Simulation summary

Os (osmium) (space group P6₃/mmc, #194), isolated [0001] wire in vacuum, 1.24 nm in diameter,, 37 atoms per repeat, 300 K, current along the wire by r²SCAN (remark: not checked against measurements; magnetic here, unlike the bulk, perhaps spuriously; functionals differ widely on its moments; the k-mesh may miscount a channel) => conductance in the ballistic limit 10.4 G₀, specific ballistic conductance Gb/A 0.671 ×10¹⁵ S/m², ballistic G/A as a fraction of the bulk value 0.467, electrical conductivity normalized to the bulk value for the same constant relaxation time 0.140, percentage of ballistic conductance carried by majority-spin electrons 44 %
MoSi₂ (molybdenum disilicide) (space group I4/mmm, #139), isolated [110] wire in vacuum, 0.47 nm in diameter,, 6 atoms per repeat, as Mo2Si4, 300 K, current along the wire by r²SCAN (remark: not checked against measurements; partly reconstructed from the ideal cut; magnetic here, unlike the bulk, perhaps spuriously; functionals differ widely on its moments; its moments gain little, and may vanish with more k-points; very sensitive to the Fermi level) => ballistic electrical conductance for a chemical potential shift of -0.2 eV 2.89 G₀, ballistic electrical conductance for a chemical potential shift of -0.1 eV 1.69 G₀, ballistic electrical conductance for a chemical potential shift of +0.1 eV 0.973 G₀, ballistic electrical conductance for a chemical potential shift of +0.2 eV 1.03 G₀
Nb (niobium) (space group Im-3m, #229), isolated [100] wire in vacuum, 0.79 nm in diameter,, 9 atoms per repeat, 300 K, current along the wire by r²SCAN (remark: not checked against measurements; magnetic here, unlike the bulk, perhaps spuriously; functionals differ widely on its moments; another spin state competes; the k-mesh may miscount a channel) => ballistic electrical conductance for a chemical potential shift of -0.2 eV 8.59 G₀, ballistic electrical conductance for a chemical potential shift of -0.1 eV 8.67 G₀, ballistic electrical conductance for a chemical potential shift of +0.1 eV 10.3 G₀, ballistic electrical conductance for a chemical potential shift of +0.2 eV 13.4 G₀
Mo (space group Im-3m), free-standing 0.47 nm diameter [111] nanowire, 3 atoms per repeat, 300 K, current along the wire by r²SCAN (remark: not checked against measurements; the relaxation wasn't fully converged; magnetic here, unlike the bulk, perhaps spuriously; its moments are unsure; functionals differ widely on its moments; another spin state competes) => conductance in the ballistic limit 3.56 G₀, specific ballistic conductance Gb/A 1.60 ×10¹⁵ S/m², ballistic G/A as a fraction of the bulk value 1.33, electrical conductivity normalized to the bulk value for the same constant relaxation time 1.08, percentage of ballistic conductance carried by majority-spin electrons 70 %
CoSi₂ (cobalt disilicide) (space group Fm-3m, #225), isolated [100] wire in vacuum, 1.64 nm in diameter,, 90 atoms per repeat, as Co30Si60, 300 K, current along the wire by RPBE on rescaled r2SCAN geometries (remark: not checked against measurements; partly reconstructed from the ideal cut; the k-mesh may miscount a channel) => ballistic electrical conductance for a chemical potential shift of -0.2 eV 11.7 G₀, ballistic electrical conductance for a chemical potential shift of -0.1 eV 10.0 G₀, ballistic electrical conductance for a chemical potential shift of +0.1 eV 8.95 G₀, ballistic electrical conductance for a chemical potential shift of +0.2 eV 7.45 G₀
TaAs (tantalum arsenide) (space group I4₁md, #109), isolated [110] wire in vacuum, 0.95 nm in diameter,, 20 atoms per repeat, as Ta10As10, 300 K, current along the wire by PBEsol + non-self-consistent spin-orbit coupling on rescaled r2SCAN geometries (remark: not checked against measurements; partly reconstructed from the ideal cut) => conductance in the ballistic limit 1.55 G₀, specific ballistic conductance Gb/A 0.170 ×10¹⁵ S/m², ballistic G/A as a fraction of the bulk value 4.76, electrical conductivity normalized to the bulk value for the same constant relaxation time 2.24
Pt (platinum) (space group Fm-3m, #225), isolated [100] wire in vacuum, 1.48 nm in diameter,, 45 atoms per repeat, 300 K, current along the wire by PBEsol + non-self-consistent spin-orbit coupling (remark: not checked against measurements; the k-mesh may miscount a channel) => ballistic electrical conductance for a chemical potential shift of -0.2 eV 15.3 G₀, ballistic electrical conductance for a chemical potential shift of -0.1 eV 15.0 G₀, ballistic electrical conductance for a chemical potential shift of +0.1 eV 15.7 G₀, ballistic electrical conductance for a chemical potential shift of +0.2 eV 16.2 G₀
Au (gold) (space group Fm-3m, #225), isolated [111] wire in vacuum, 1.31 nm in diameter,, 55 atoms per repeat, 300 K, current along the wire by r²SCAN (remark: not checked against measurements) => conductance in the ballistic limit 12.8 G₀, specific ballistic conductance Gb/A 0.736 ×10¹⁵ S/m², ballistic G/A as a fraction of the bulk value 0.872, electrical conductivity normalized to the bulk value for the same constant relaxation time 0.517
MoP (space group P-6m2), free-standing 1.21 nm diameter [2-1-10] nanowire, 26 atoms per repeat, as Mo13P13, 300 K, current along the wire by r²SCAN (remark: not checked against measurements; magnetic here, unlike the bulk, perhaps spuriously; functionals differ widely on its moments; the k-mesh may miscount a channel) => ballistic electrical conductance for a chemical potential shift of -0.2 eV 6.05 G₀, ballistic electrical conductance for a chemical potential shift of -0.1 eV 5.63 G₀, ballistic electrical conductance for a chemical potential shift of +0.1 eV 6.60 G₀, ballistic electrical conductance for a chemical potential shift of +0.2 eV 6.96 G₀
Pt-Al compound PtAl (space group P2₁3, #198), isolated [111] wire in vacuum, 0.42 nm in diameter,, 8 atoms per repeat, as Al4Pt4, 300 K, current along the wire by r²SCAN (remark: not checked against measurements; partly reconstructed from the ideal cut) => ballistic electrical conductance for a chemical potential shift of -0.2 eV 0.232 G₀, ballistic electrical conductance for a chemical potential shift of -0.1 eV 0.0063 G₀, ballistic electrical conductance for a chemical potential shift of +0.1 eV 0.0013 G₀, ballistic electrical conductance for a chemical potential shift of +0.2 eV 0.0575 G₀
Ag (silver) (space group Fm-3m, #225), isolated [110] wire in vacuum, 0.78 nm in diameter,, 8 atoms per repeat, 300 K, current along the wire by r²SCAN (remark: not checked against measurements) => conductance in the ballistic limit 5.99 G₀, specific ballistic conductance Gb/A 0.973 ×10¹⁵ S/m², ballistic G/A as a fraction of the bulk value 1.07, electrical conductivity normalized to the bulk value for the same constant relaxation time 1.03
Ni₂Si (dinickel silicide) (space group Pnma, #62), isolated [001] wire in vacuum, 0.48 nm in diameter,, 12 atoms per repeat, as Ni8Si4, 300 K, current along the wire by RPBE on rescaled r2SCAN geometries (remark: not checked against measurements; functionals differ widely on its moments; its moments gain little, and may vanish with more k-points) => conductance in the ballistic limit 2.18 G₀, specific ballistic conductance Gb/A 0.890 ×10¹⁵ S/m², ballistic G/A as a fraction of the bulk value 1.51, electrical conductivity normalized to the bulk value for the same constant relaxation time 1.19, proportion of the ballistic conductance G_bal in the spin channel with the higher transmission 51 %